According to DFT-r2SCAN, Sc2ZrCu9 in R-3m has a minimum Cu–Cu interatomic distance of 2.44 Å, a minimum Sc–Cu interatomic distance of 2.83 Å and a minimum Zr–Cu interatomic distance of 2.84 Å.